{"formula": "a-HfO2/a-SiO2 between TiN(001) electrodes with 1.7 extra O atoms per nm²", "case": "Si atom (bonded to 3 O at 1.61 to 1.66 Å and 1 Si at 2.41 Å; 1.4 Å from the defect's centre; 5.3 Å into the amorphous SiO2 from the electrode's outer plane) at an O vacancy (4.1 Å into the amorphous SiO2 from the electrode's outer plane) in a stack", "xc": "LAK ΔSCF on r2SCAN geometries", "remark": "atoms' shifts narrowly missed their lab check; one small model of the interface; the stack has a lower, rebuilt form; the frozen core made Si's shifts 12% too large in test molecules", "change in the same atom's Si 2p binding energy on introducing the defect [eV]": -1.03}
{"formula": "SiO2 on Si(001) under 1.5% biaxial compression", "case": "Si atom (bonded to 3 Si at 2.34 to 2.40 Å; 3.5 Å from the defect's centre; 7.6 Å into the Si from the interface) at a Si vacancy (charge -2; 7.7 Å into the Si from the interface) in a stack", "xc": "HSE06 ΔSCF", "remark": "atoms' shifts narrowly missed their lab check; one small model of the interface; the frozen core made Si's shifts 12% too large in test molecules", "change in the same atom's Si 2p binding energy on introducing the defect [eV]": -1.07}
{"formula": "HfO2/SiO2 gate stack on Si0.75Ge0.25(001) biaxially strained to Si", "case": "Si atom (bonded to 1 N at 1.84 Å, 2 Si at 2.38 to 2.49 Å and 1 Ge at 2.53 Å; bonded to the added N; 1.8 Å into the Si0.75Ge0.25 from the Si0.75Ge0.25/SiO2 interface at the channel's upper face) at N on Si's site with added H (charge 0; 3.2 Å into the Si0.75Ge0.25 from the Si0.75Ge0.25/SiO2 interface at the channel's upper face) in a stack", "xc": "HSE06 ΔSCF", "remark": "atoms' shifts narrowly missed their lab check; one small model of the interface; the alloy is an ordered stand-in; the frozen core made Si's shifts 12% too large in test molecules", "change in the same atom's Si 2p binding energy on introducing the defect [eV]": 1.03}
{"formula": "o-Hf0.5Zr0.5O2(100) on a-SiO2", "case": "Si atom (bonded to 4 O at 1.59 to 1.65 Å; 1.7 Å from the defect's centre; 0.3 Å into the amorphous SiO2 from the interface) at an O vacancy (charge +2; 1.9 Å into the amorphous SiO2 from the interface) in a stack", "xc": "PBEsol ΔSCF on HSE06 geometries", "remark": "atoms' shifts narrowly missed their lab check; one small model of the interface; the alloy is an ordered stand-in; includes a wider rearrangement of the stack; atoms move off their sites; the defect has rebonded away from its first site; the frozen core made Si's shifts 12% too large in test molecules", "change in the same atom's Si 2p binding energy on introducing the defect [eV]": -0.35, "contribution of initial-state effects to the silicon 2p XPS shift compared with the same atom without the defect [eV]": -0.28, "final-state term of ΔE_B(Si 2p) relative to the same atom in the defect-free model [eV]": -0.07}
{"formula": "SiO2/Si0.75Ge0.25(110) stack with the Si0.75Ge0.25 coherently strained to silicon", "case": "Si atom (bonded to 3 O at 1.62 to 1.63 Å and 1 Si at 2.55 Å; 1.3 Å from the defect's centre; 5.3 Å into the amorphous SiO2 from the other interface) at an O vacancy (charge 0; 5.5 Å into the amorphous SiO2 from the interface) in a stack", "xc": "r2SCAN ΔSCF on HSE06 geometries", "remark": "atoms' shifts narrowly missed their lab check; one small model of the interface; the frozen core made Si's shifts 12% too large in test molecules; includes this model's interface dipole", "E_B(Si 2p) − ⟨E_B⟩(Si 2p inside defect-free Si0.75Ge0.25) [eV]": 3.57}
{"formula": "ZrO2/SiO2 on a (001)-oriented silicon substrate", "case": "Si atom (bonded to 1 O at 1.70 Å and 2 Si at 2.42 to 2.43 Å; 0.0 Å from the defect's centre; 0.1 Å into the Si from the Si/SiO2 interface at the channel's lower face) at a Si dangling bond (backed by two Si and one O) (charge -1; 0.1 Å into the Si from the Si/SiO2 interface at the channel's lower face) in a stack", "xc": "HSE06 ΔSCF", "remark": "atoms' shifts narrowly missed their lab check; one small model of the interface; the frozen core made Si's shifts 12% too large in test molecules", "Si 2p core-level shift relative to the mean binding energy inside defect-free Si [eV]": -0.56}
{"formula": "amorphous HfO2/amorphous SiO2 heterostructure", "case": "Si atom (bonded to 1 H at 1.49 Å and 3 O at 1.60 to 1.63 Å; bonded to the added H; 1.3 Å into the amorphous SiO2 from the interface) at an O vacancy with added H (charge +1; at the interface) in a stack", "xc": "r2SCAN ΔSCF on HSE06 geometries", "remark": "atoms' shifts narrowly missed their lab check; one small model of the interface; the frozen core made Si's shifts 12% too large in test molecules", "Si 2p XPS peak shift toward higher binding energy from the average position inside the amorphous SiO2 before the defect is introduced [eV]": 0.31}
{"formula": "SiO2/Si3N4 interface", "case": "Si atom (bonded to 1 O at 1.61 Å, 2 N at 1.67 to 1.81 Å and 1 Br at 2.19 Å; bonded to the added Br; 0.7 Å into the amorphous Si3N4 from the interface) at a Si dangling bond (backed by two N and one O) with added Br (charge 0; 0.2 Å into the amorphous SiO2 from the interface) in a stack", "xc": "PBEsol ΔSCF on HSE06 geometries", "remark": "atoms' shifts narrowly missed their lab check; one small model of the interface; the frozen core made Si's shifts 12% too large in test molecules", "change in the same atom's Si 2p binding energy on introducing the defect [eV]": 0.55, "contribution of initial-state effects to the silicon 2p XPS shift compared with the same atom without the defect [eV]": 0.77, "final-state term of ΔE_B(Si 2p) relative to the same atom in the defect-free model [eV]": -0.22}
{"formula": "SiO2/4H-SiC(11-20) stack", "case": "Si atom (bonded to 2 O at 1.65 to 1.68 Å, 1 C at 1.88 Å and 1 Si at 2.37 Å; 1.5 Å from the defect's centre; 0.7 Å into the amorphous SiO2 from the interface) at an O vacancy (charge -2; 2.0 Å into the amorphous SiO2 from the interface) in a stack", "xc": "r2SCAN ΔSCF on HSE06 geometries", "remark": "atoms' shifts narrowly missed their lab check; one small model of the interface; its carriers may lie in a trap of the stack's own; the defect has rebonded away from its first site; the frozen core made Si's shifts 12% too large in test molecules; includes this model's interface dipole", "ΔE_B(Si 2p) relative to the mean E_B inside the 4H-SiC without the defect [eV]": -0.11}
{"formula": "SiO2/Si0.5Ge0.5(001) stack with the Si0.5Ge0.5 coherently strained to silicon", "case": "Si atom (bonded to 1 H at 1.48 Å, 2 O at 1.62 to 1.64 Å and 1 Si at 2.30 Å; bonded to the added H; at the interface) at interstitial H (charge -1; 1.0 Å into the amorphous SiO2 from the interface) in a stack", "xc": "r2SCAN ΔSCF on HSE06 geometries", "remark": "atoms' shifts narrowly missed their lab check; one small model of the interface; the alloy is an ordered stand-in; includes a wider rearrangement of the stack; atoms move off their sites; the frozen core made Si's shifts 12% too large in test molecules", "change in the same atom's Si 2p binding energy on introducing the defect [eV]": -0.76}
{"formula": "SiO2/GaN(1-100)", "case": "Si atom (bonded to 1 H at 1.44 Å and 3 O at 1.58 to 1.63 Å; bonded to the added H; 1.9 Å into the amorphous SiO2 from the interface) at an N vacancy with added 2 H (charge +1; 0.3 Å into the amorphous SiO2 from the interface) in a stack", "xc": "PBEsol ΔSCF on HSE06 geometries", "remark": "atoms' shifts narrowly missed their lab check; one small model of the interface; atoms move off their sites; a lower structure may be missing; the frozen core made Si's shifts 12% too large in test molecules", "change in the same atom's Si 2p binding energy on introducing the defect [eV]": 0.36, "contribution of initial-state effects to the silicon 2p XPS shift compared with the same atom without the defect [eV]": 0.24, "final-state term of ΔE_B(Si 2p) relative to the same atom in the defect-free model [eV]": 0.12}